Computed values

Task: estimate the LAK result for FrAg2CuTeS (space group Cm) (remark: doubtful: it includes the strain energy of another functional's geometry).
Answer: energy of mixing from FrAg2CuTe2 and FrAg2CuS2 in the C2/m structure 5.035 meV/atom